## amorphous Al₂O₃ with 7.2×10¹⁴ OH/cm², reaction O-H* + AlMe2(OiPr) → O-AlMe2* + iPrOH (AlMe2(OiPr) = isopropoxodimethylaluminium) at a full inhibitor layer of bis(dimethylamino)dimethylsilane (bound by SiMe2(NMe2)2 + H* → SiC4H12N* + C2H7N; 1.8 per nm²), less one molecule per cell,, 1.11 nm² surface unit cell
HSE06-D3(BJ)//r2SCAN+rVV10 results
remark: not checked against measurements; one patch of a glass that a learned potential made; the slab has a lower form
transition-state energy referenced to the reactants at infinite separation: -1.65 eV
activation barrier from the adsorbed state: 0.89 eV
change in transition-state energy due to the inhibitor (inhibited − uninhibited, most favorable site on each): 0.76 eV
adsorbed-product state energy with respect to the isolated reactants: -2.17 eV
ΔE_rxn (separated reactants → separated products): -1.20 eV

## amorphous SiO₂ with 4.1×10¹⁴ OH/cm², reaction O-[C3H9Si]* + Hf(OtBu)4 → O-Hf(OtBu)3* + [C3H9Si]OtBu (Hf(OtBu)4 = tetrakis(tert-butoxo)hafnium) at a full inhibitor layer of (dimethylamino)trimethylsilane (bound by SiMe3(NMe2) + H* → SiC3H9* + C2H7N; 2.8 per nm²), 1.45 nm² surface unit cell
rev-vdW-DF2//r2SCAN+rVV10 results
remark: not checked against measurements; one patch of a glass that a learned potential made; the slab has a lower form
transition-state energy referenced to the reactants at infinite separation: 2.25 eV
activation barrier from the adsorbed state: 2.99 eV
adsorbed-product state energy with respect to the isolated reactants: 2.03 eV
ΔE_rxn (separated reactants → separated products): -0.13 eV

## amorphous Si3N4 with 4.3 NH2 and 4.3 NH per nm², reaction Mo(CO)6 → Mo(CO)5* + CO at a full inhibitor layer of trichloro(propyl)silane (bound by Si(nPr)Cl3 + H* → SiC3H7Cl2* + HCl; 2.6 per nm²), 1.16 nm² cell
r2SCAN+rVV10 results
remark: not checked against measurements; its edge-sharing tetrahedra may be unusually reactive; one patch of a glass that a learned potential made; the slab has a lower form
transition-state energy referenced to the reactants at infinite separation: 1.78 eV
activation barrier from the adsorbed state: 2.38 eV
change in transition-state energy due to the inhibitor (inhibited − uninhibited, most favorable site on each): 1.24 eV
adsorbed-product state energy with respect to the isolated reactants: 1.07 eV
ΔE_rxn (separated reactants → separated products): 1.09 eV

## bare tungsten(110), reaction [C2H3O2]* + Hf(NEtMe)4 → NEtMe* + [C2H3O2]Hf(NEtMe)3* (Hf(NEtMe)4 = tetrakis(ethylmethylamido)hafnium) at a full inhibitor layer of acetic acid (bound by AcOH → C2H3O2* + ½ H2; 7.4 per nm²), less one molecule per cell,, 1.48 nm² surface unit cell
optB88-vdW//r2SCAN+rVV10 results
remark: not checked against measurements; from a constrained structure, not a true saddle
transition-state energy referenced to the reactants at infinite separation: 3.70 eV
activation barrier from the adsorbed state: 4.49 eV

## B- and P-doped silica glass with B:P:Si = 3:2:14 (simulated as Si₂₈B₆P₄O₇₅), reaction Si-O + NH3 → Si-NH2 + H-O of one molecule with one Si-O bond, attack at Si in 4-fold O coordination, leaving O attached to 1 P and 1 Si with a bond angle of 151°, at one 1.63 Å bond selected for a low-energy TS
r2SCAN on r2SCAN+rVV10 geometries results
remark: barely checked against measurements; the glass is a bond-switching model; probably about 0.2 eV too low, to judge by coupled cluster on molecules
ETS (vs. free gas + empty glass): 0.33 eV
ΔE‡ relative to the molecule's lowest minimum beside the bond: 0.64 eV

## bare molybdenum(110), reaction MoCl5 → MoCl4* + Cl* at a full inhibitor layer of acetylacetone (enol) (bound by Hacac → C5H7O2* + ½ H2; 3.3 per nm²), 1.54 nm² surface unit cell
rev-vdW-DF2//r2SCAN+rVV10 results
remark: not checked against measurements; the top may be a constrained point on the way into the layer
transition-state energy referenced to the reactants at infinite separation: -0.35 eV

## bare ruthenium(0001), reaction HfCp2Cl2 → Hf(C5H5)2Cl* + Cl* (HfCp2Cl2 = dichlorobis(cyclopentadienyl)hafnium) at a full inhibitor layer of bis(dimethylamino)dimethylsilane (bound by SiMe2(NMe2)2 → SiC6H17N2* + ½ H2; 1.9 per nm²), less one molecule per cell,, 1.57 nm² surface unit cell
optB88-vdW//r2SCAN+rVV10 results
remark: not checked against measurements; from a constrained structure, not a true saddle
transition-state energy referenced to the reactants at infinite separation: -0.30 eV
activation barrier from the adsorbed state: 1.02 eV
change in transition-state energy due to the inhibitor (inhibited − uninhibited, most favorable site on each): 1.23 eV

## amorphous WO₃ with 4.1 × 10¹⁴ OH/cm² (model of W native oxide), reaction Hf(NMe2)4 → HfC8H24N4(H2)* (in which the surface's O-H bond parts, with what it took from the surface in brackets; Hf(NMe2)4 = tetrakis(dimethylamido)hafnium) at a full inhibitor layer of acetic acid (bound by AcOH + OH* → C2H3O2* + H2O; 3.4 per nm²), less one molecule per cell,, 1.46 nm² surface unit cell
optB88-vdW//r2SCAN+rVV10 results
remark: not checked against measurements; one patch of a glass that a learned potential made
transition-state energy referenced to the reactants at infinite separation: -1.01 eV
activation barrier from the adsorbed state: 0.69 eV
adsorbed-product state energy with respect to the isolated reactants: -3.35 eV

## bare (100) face of TiN, reaction W(CO)6 → W(CO)5* + CO* at a full inhibitor layer of butanethiol (bound by BuSH → C4H9S* + ½ H2; 5.6 per nm²), 1.78 nm² surface unit cell
rev-vdW-DF2//r2SCAN+rVV10 results
remark: not checked against measurements; from a constrained structure, not a true saddle; the inhibitors move aside, over an unknown barrier; the reference layer relaxed to a lower form
transition-state energy referenced to the reactants at infinite separation: 5.62 eV
change in transition-state energy due to the inhibitor (inhibited − uninhibited, most favorable site on each): 6.23 eV

## a-SiCN:H (21 at.% H, Si₄₆N₃₂C₂₆H₂₈), reaction Si-N + H2O → Si-OH + H-N of one molecule with one Si-N bond, on average for 3 bonds taken as representative
r2SCAN on r2SCAN+rVV10 geometries results
remark: barely checked against measurements; the glass is a bond-switching model; this glass's gap and easiest reactions may be those of defects; probably about 0.2 eV too low, to judge by coupled cluster on molecules; many such bonds gave no path; at some sites the attacked bond doesn't fully break; at some sites a higher saddle may lie on the way
ETS (vs. free gas + empty glass): 1.83 eV

## amorphous MoO₃ with an OH density of 4.1 nm⁻², as a model of native Mo oxide, reaction O-H* + MoCl5 → O-MoCl4* + HCl at a full inhibitor layer of 3-hexyne (bound by hexyne + H* → C6H11*; 2.7 per nm²), less one molecule per cell,, 1.46 nm² surface unit cell
HSE06-D3(BJ)//r2SCAN+rVV10 results
remark: not checked against measurements; from a constrained structure, not a true saddle; one patch of a glass that a learned potential made; the constraint may raise the top; the products lie above the transition state
transition-state energy referenced to the reactants at infinite separation: 0.05 eV
change in transition-state energy due to the inhibitor (inhibited − uninhibited, most favorable site on each): 0.17 eV

## a-SiCN:H (39 at.% H, Si₃₆N₂₂C₂₈H₅₄), reaction Si-CH3 + H2 → Si-H + CH4 of one molecule with one Si-CH3 bond, single typical site, bond length 1.88 Å, first shell of target Si: 4 C, of leaving C: 3 H and 1 Si, angles to the bond at C: 107°, 113°, 115°
rev-vdW-DF2 on r2SCAN+rVV10 geometries results
remark: barely checked against measurements; the glass is a bond-switching model; other bonds change too; probably about 0.2 eV too low, to judge by coupled cluster on molecules
ETS (vs. free gas + empty glass): 2.89 eV
ΔE‡ relative to the molecule's lowest minimum beside the bond: 3.03 eV